* bare m-HfO2(001) surface, N atom (in C4H13N2Si; bonded to 2 C and Si) of reacted SiH(NMe2)3 (split into C4H13N2Si (on Hf and O) and C2H6N (on Hf)), areal coverage of 0.95 per square nanometer: r2SCAN+rVV10 (remark: the surface is metastable, as it has a lower form; other products may be lower) bond length N-C 1.45 Å, bond length N-Si 1.71 Å, height above the adsorbate-free surface's top heavy atom 3.1 Å